DFT results

r2SCAN run on B5N3PAs in No. 44, under an applied pressure of 8 GPa finished: lowest optical phonon frequency at Γ (imaginary shown as negative) = 181.3 cm^-1
r2SCAN+D3(BJ) run on CBrN in Pmmn, at 4 GPa finished: mean atomic volume = 17.4 A^3/atom